Computed values

We ran SevenNet-l3i5 (machine-learned potential) on Zr2As (space group I4/mmm) (at 8 GPa) and found that its mean atomic volume is 18.8 Å³/atom.
We ran r2SCAN+rVV10+SOC on Li2TlAsBr6 (space group R-3, No. 148) and found that its mean atomic volume is 29.8 Å³/atom.
We ran MACE-MPA-0 (machine-learned potential) on CaNi2Cd (space group R-3m, No. 166) and found that its mean atomic volume is 20.2 Å³/atom.
We ran rVV10 on Hf2ZrS3Se3 (space group P3m1, No. 156) (at 0.5 GPa) and found that its mean atomic volume is 24.0 Å³/atom.
When RhCuAl2 (space group Fm-3m, No. 225) is calculated with vdW-DF3-opt2, the mean atomic volume is 13.3 Å³/atom.
We ran LDA on ZnGa2SnN4 (space group I-4, No. 82) and found that its mean atomic volume is 12.1 Å³/atom.
We ran PBEsol on Nb6ReAl (space group Pm-3, No. 200) and found that its mean atomic volume is 16.9 Å³/atom.
We ran HSE06+D3(BJ) on ordered TiS1.25Te0.75 (space group P3m1, No. 156) (-1.2% uniaxial strain along [11-20]) and found that its mean atomic volume is 20.5 Å³/atom.